Computed values

Within DFT-r2SCAN, Ta2VAu2 (I4/mmm) is found to have a λ at the reflectance dip of 610 nm and a R_min at the reflectivity dip of 50 %.

HfPd6Ge (Cmmm) was studied in DFT-r2SCAN, where its λ at the reflectance dip equals 550 nm and its R_min at the reflectivity dip equals 56 %.

ordered Sr0.25Ca0.75Ag (P4/mmm) was studied in DFT-r2SCAN, where its λ at the reflectance dip equals 690 nm and its R_min at the reflectivity dip equals 51 %.

Within r2SCAN+rVV10, SrMgBi2 (P4/nmm) is found to have a λ at the reflectance dip of 700 nm and a R_min at the reflectivity dip of 20 %.

BaAu (Cmcm) was studied in DFT-r2SCAN, where its λ at the reflectance dip equals 480 nm and its R_min at the reflectivity dip equals 24 %.

Ti2CuZn (P4/mmm) was studied in DFT-r2SCAN, where its λ at the reflectance dip equals 640 nm and its R_min at the reflectivity dip equals 46 %.

Within DFT-r2SCAN, Au3GaSn2 (I4/mmm) is found to have a λ at the reflectance dip of 670 nm and a R_min at the reflectivity dip of 79 %.

ScCo2Ga (Fm-3m) was studied in DFT-r2SCAN, where its λ at the reflectance dip equals 700 nm and its R_min at the reflectivity dip equals 48 %.

Within r2SCAN+U, BaFeF6 (R-3m) is found to have a λ at the reflectance dip of 420 nm and a R_min at the reflectivity dip of 4 %.

Within DFT-r2SCAN, Ba2AgZnSn2 (P-6m2) is found to have a λ at the reflectance dip of 450 nm and a R_min at the reflectivity dip of 27 %.

CaYAgGe (F-43m) was studied in DFT-r2SCAN, where its λ at the reflectance dip equals 620 nm and its R_min at the reflectivity dip equals 43 %.

Within DFT-r2SCAN, ScTi2Co2 (I4/mmm) is found to have a λ at the reflectance dip of 480 nm and a R_min at the reflectivity dip of 50 %.

Within r2SCAN+rVV10, CsAmS2 (R-3m) is found to have a λ at the reflectance dip of 400 nm and a R_min at the reflectivity dip of 16 %.

Within DFT-r2SCAN, MgAgAu14 (P4/mmm) is found to have a λ at the reflectance dip of 480 nm and a R_min at the reflectivity dip of 40 %.

Ca2Zn4GaAl3 (P-4m2) was studied in DFT-r2SCAN, where its λ at the reflectance dip equals 740 nm and its R_min at the reflectivity dip equals 47 %.

Ti4ZnC3 (P63/mmc) was studied in DFT-r2SCAN, where its λ at the reflectance dip equals 670 nm and its R_min at the reflectivity dip equals 40 %.

Sc3Ir4In (R-3m) was studied in DFT-r2SCAN, where its λ at the reflectance dip equals 400 nm and its R_min at the reflectivity dip equals 34 %.

Within DFT-r2SCAN, La3Zn2Si4 (C2/m) is found to have a λ at the reflectance dip of 440 nm and a R_min at the reflectivity dip of 40 %.

NbZn5 (Cmmm) was studied in DFT-r2SCAN, where its λ at the reflectance dip equals 420 nm and its R_min at the reflectivity dip equals 46 %.

Within DFT-r2SCAN, Nb3NiRu2 (Cmmm) is found to have a λ at the reflectance dip of 490 nm and a R_min at the reflectivity dip of 56 %.

Within DFT-r2SCAN, CrNi2Pd (P4/mmm) is found to have a λ at the reflectance dip of 440 nm and a R_min at the reflectivity dip of 50 %.

Within r2SCAN+rVV10, BaAgTe2 (P4/nmm) is found to have a λ at the reflectance dip of 640 nm and a R_min at the reflectivity dip of 13 %.

Tb2Al (Pnma) was studied in DFT-r2SCAN, where its λ at the reflectance dip equals 450 nm and its R_min at the reflectivity dip equals 48 %.

YMg2ZrAu4 (P4/mmm) was studied in DFT-r2SCAN, where its λ at the reflectance dip equals 500 nm and its R_min at the reflectivity dip equals 39 %.

Within DFT-r2SCAN, Ti3Co2 (P4/mmm) is found to have a λ at the reflectance dip of 670 nm and a R_min at the reflectivity dip of 48 %.

Sc3RuIn3Ge2 (P-62m) was studied in DFT-r2SCAN, where its λ at the reflectance dip equals 650 nm and its R_min at the reflectivity dip equals 47 %.

Sc2NiGa (Fm-3m) was studied in DFT-r2SCAN, where its λ at the reflectance dip equals 690 nm and its R_min at the reflectivity dip equals 36 %.

CaCu2Ga2 (P4/nmm) was studied in DFT-r2SCAN, where its λ at the reflectance dip equals 700 nm and its R_min at the reflectivity dip equals 72 %.

Within DFT-r2SCAN, Sr2PtAl3 (P63/mmc) is found to have a λ at the reflectance dip of 640 nm and a R_min at the reflectivity dip of 48 %.

Within DFT-r2SCAN, Sc2RhPd (P4/mmm) is found to have a λ at the reflectance dip of 410 nm and a R_min at the reflectivity dip of 26 %.

La8PtSe4S3 (R-3m) was studied in r2SCAN+rVV10, where its λ at the reflectance dip equals 500 nm and its R_min at the reflectivity dip equals 15 %.

Within DFT-r2SCAN, Sr4RhZn3 (Pmm2) is found to have a λ at the reflectance dip of 440 nm and a R_min at the reflectivity dip of 49 %.